hydroxylated anatase TiO2(001) slab with 4.7 terminally bound OH per nm² of surface, surface Ti atom (bonded to 5 O, and to N of the adsorbate; 1.5 Å below the adsorbate-free surface's top heavy atom; one of 2 alike) beside intact adsorbed Hf(NMe2)4, surface coverage 0.78 nm⁻² | r2SCAN on r2SCAN+rVV10 geometries (remark: the real surface's full reconstruction is left out; at best metastable, as a reacted form is lower; less sure, as electrons probably drifted into a level that the hole pulls down) | Bader charge of Ti (with the core hole, counting its charge): 2.04 e
NH-terminated TiN(111) (1 ML of NH on the sites of the next N layer), surface Ti atom (bonded to 3 N, and to O of the adsorbate; 0.7 Å above the adsorbate-free surface's top heavy atom) beside adsorbed atomic O, surface coverage 1.08 nm⁻² | r2SCAN on r2SCAN+rVV10 geometries (remark: an idealized termination; a bond of the surface opens) | Bader charge of Ti (ground state): 2.04 e | Bader charge of Ti (with the core hole, counting its charge): 1.79 e